Simulation summary

Calculations on the (100) face of Ba4Bi2O [No. 107] (10.4-Å-thick slab) with PBEsol+D3(BJ) (remark: doubtful: it includes the strain energy of another functional's geometry) yield a surface formation energy of 0.84 J/m^2.
With PBEsol, we obtain for the neutral In_Al defect in In2AlPAs2 [No. 164] (periodic cell with 24 atoms) a N(E) within ~0.4 eV of E_F of 0.440 states/eV per atom.
Calculations on the (100) surface of YNi4Sb2 [P42/mnm] (11.1 Å film) with optPBE-vdW (remark: doubtful: the cells may differ in a second way, such as a distortion that only some of them made, so their differences needn't come from the stated change) yield a N(E) within ~0.2 eV of E_F of 0.905 states/eV per atom.
Calculations on the (100) surface of RbIO2F2 [Pca21] (8.4 Å film) with HSE06 yield an ionization potential (IP) of 7.22 eV.